Formula & Symmetry & Method & Hole mass (along c) [m_e] & Hole mass (along a) [m_e] & Hole mass (along b) [m_e] \\
\hline
Ga4HCl6 & Pmn21 & r2SCAN+rVV10 & 1.7 & 10 & 20 \\